Cu in No. 225, cleavage fracture on a (111) plane decorated with W_Cu substitutional defects, 4.52 W per nm² or 1 per 4 primitive cells of the plane, neutral cell, cut between atomic planes 2.06 Å apart, with W on the relaxed surface after cleaving / r2SCAN / workfunction (of the face with W) 4.86 eV
(01-19)-oriented Ru surface in No. 194, unreconstructed, vicinal to (0001) / LDA on rescaled PBEsol geometries (remark: not checked against measurements) / workfunction 5.12 eV; vs experiment: Ru (hcp, P63/mmc): work function 4.71 eV (298 K)
MoSi2 in I4/mmm, (112) surface, outer planes as cut: Mo/Si/Si/Mo at depths of 0.0/0.6/1.3/2.0 Å, axes: 3.2 × 3.2 × 7.9 Å / optB88-vdW//rev-vdW-DF2 (remark: not checked against measurements) / workfunction 3.83 eV; vs experiment: MoSi2 (I4/mmm): work function 4.73 eV
Mo in Im-3m, (12 5 5) surface, unreconstructed, vicinal to (211) / LDA on rescaled PBEsol geometries (remark: not checked against measurements) / workfunction 4.31 eV
(110)-oriented Rh2Si surface in No. 62, outer planes as cut: Rh/Rh/Rh/Si at depths of 0.0/0.2/0.6/0.8 Å, axes: 5.5 × 3.9 × 7.4 Å / r2SCAN+rVV10//rev-vdW-DF2 (remark: not checked against measurements) / workfunction 4.65 eV